Computed values

* Sc5FeZn4 (space group #123): DFT (PBEsol) elastic constant C33 118.9 GPa, elastic constant C44 62.26 GPa, Poisson's ratio (Hill average) 0.283, longitudinal speed of sound in a polycrystal 5.406 km/s, transverse speed of sound in a polycrystal 2.972 km/s, elastic Debye temperature 381.7 K
* ZnAlNO (space group #26), As at the O position (AsO), 1 in 8: DFT (PBEsol) net spin moment of the cell 0.925 μB, largest spin moment on one atom 0.256 μB
* Pd5CuAl6 (space group #10), neutral Pd antisite on the Al site (PdAl) (8-fold site), 24-atom cell: HSE06 hybrid DFT density of states within about 0.4 eV of the Fermi level 0.241 states/eV per atom
* Hf3S4SeTe (space group Cm): vdW-DF3-opt2 formation energy -1.51 eV per atom
* Sc4AlAs3Se3 (space group Pmm2): rMS-RPBEl (remark: doubtful) hole mass (harmonic mean over directions) 1.720 m_e
* TaW6 (space group #139), (100) surface, 7.9 Å film: r2SCAN meta-GGA density of states within about 0.2 eV of the Fermi level 0.923 states/eV per atom
* Si8C7Ge (space group #25), neutral missing C atom (VC) (site 3 of 5), 32-atom cell: SCAN+rVV10 density of states within about 0.4 eV of the Fermi level 0.089 states/eV per atom
* BaLaCuS3 (space group #11): DFT (PBEsol) (remark: without LO-TO splitting) highest zone-center phonon frequency 296 cm⁻¹
* Ga6AlN3P4 (space group #160): r2SCAN meta-GGA calculated gap between filled and empty levels 0.000 eV
* Cu2HgSnTe4 (space group #121), Fe at the Cu position (FeCu), 1 in 8: r2SCAN meta-GGA lattice constant a 6.279 Å, lattice constant c 12.39 Å, mean distance from the doped site to its 4 nearest neighbours 2.625 Å, change in volume per atom 0.801 %
* Ca3Pd4Al4 (space group #121), neutral missing Ca atom (VCa), 33-atom cell, from the pure elements: PET-OMAD-S (machine-learned potential) formation energy 2.68 eV
* Zr2NbRh (space group #123): WC density of states within about 0.4 eV of the Fermi level 1.004 states/eV per atom
* titanite-type CaGe2O5 (space group #15), Sn at the Ca position (SnCa), 1 in 4: DFT-LDA (remark: doubtful: it includes the strain energy of another functional's geometry) substitution energy 5.37 eV
* Hg3STe2 (space group #36): Stillinger-Weber (force field) (remark: without LO-TO splitting) highest zone-center phonon frequency 335 cm⁻¹
* Sr2AuAl (space group R3m), neutral Sr vacancy (site 2 of 2), 52-atom cell: HSE06 hybrid DFT density of states within about 0.4 eV of the Fermi level 0.684 states/eV per atom
* Zr2AgS4 (space group #227), Cl at the S position (ClS), 1 in 32: HSE06 hybrid DFT substitution energy 0.30 eV